{"formula": "pentamolybdenum trisilicide", "sg": "I4/mcm, tetragonal", "case": "off-center Cl on the Mo site, Wyckoff position 4b (Mo)", "xc": "LAK + defect scattering theory", "remark": "not checked against measurements", "residual resistivity in the dilute limit (averaged over directions) [μΩ cm per at.%]": 66.2}
{"formula": "clean (100)-oriented TiN surface", "case": "reaction [C2H2N3]* + Ru(EtCp)2 → EtCp* + [C2H2N3]Ru(EtCp)* (Ru(EtCp)2 = bis(ethylcyclopentadienyl)ruthenium) at a full inhibitor layer of 1,2,4-triazole (bound by triazole → C2H2N3* + ½ H2; 5.6 per nm²), supercell area 1.78 nm², p_gas = 10 Pa", "xc": "transition-state theory on r2SCAN+rVV10", "remark": "not checked against measurements; from a constrained structure, not a true saddle; with estimated vibrations", "log10 of the prefactor of the reaction from the adsorbed state in s⁻¹ (250 °C)": 13.5, "log10 of the rate constant of the reaction from the adsorbed state in s⁻¹ (250 °C)": -72.6}
{"formula": "the aqueous cleavage of the Si-Si bond of Si(OSiH3)(SiH3)(OH)-SiH3 (a cluster model of silicon with oxygen) by F⁻", "case": "3 further explicit waters, etchant at 1 mol/L, associative path", "xc": "DLPNO-CCSD(T)/CBS//B3LYP-D4 plus ωB97M-V/SMD solvation", "remark": "this method missed its lab check", "Gibbs energy barrier at 25 °C (largest rise from the reactants or any minimum reached first) [kJ/mol]": 55.1, "log10 of the Eyring rate per bond in s⁻¹ (25 °C, 1 mol/L of etchant)": 3.1}
{"formula": "gas-phase AlCl2(OCH2CF3) fragmentation yielding AlCl2 and OCH2CF3", "xc": "PBE0-D3(BJ)//ωB97X-D3(BJ)", "remark": "not checked against measurements", "bond dissociation energy at 0 K [eV]": 4.73}
{"formula": "tetragonal (P42/nmc) HfO2 with Si on 12.5% of the cation sites, with the dopants filling adjacent cation planes in turn, normal to the polar phase's a axis", "case": "stress-free, Hf28Si4O64 cell", "xc": "HSE06", "remark": "not checked against measurements; the tetragonal cell is distorted, and is tetragonal only on average", "computed band gap (counting any defect levels) [eV]": 6.04}
{"formula": "one Co atom on free-standing monolayer 1H-WSe2 with one Se vacancy in the upper face", "case": "where it lands from above", "xc": "r2SCAN+rVV10", "remark": "this method missed its lab check", "height above the sheet's mid-plane [Å]": 1.68}
{"formula": "180° domain wall on the (10-10) plane in wurtzite ZnO", "case": "zigzag IDB*, +1% biaxial strain in the c-plane", "xc": "r2SCAN+rVV10", "mean bond length of Zn (inside a domain) [Å]": 1.974, "mean bond length of Zn (at the wall) [Å]": 1.973, "mean bond length of Zn (at the moving wall's transition state) [Å]": 1.990}
{"formula": "L12 Rh3Sc", "xc": "PBEsol", "lattice constant a [Å]": 3.872, "observed": "a = 3.898 Å (ordered Cu3Au type)"}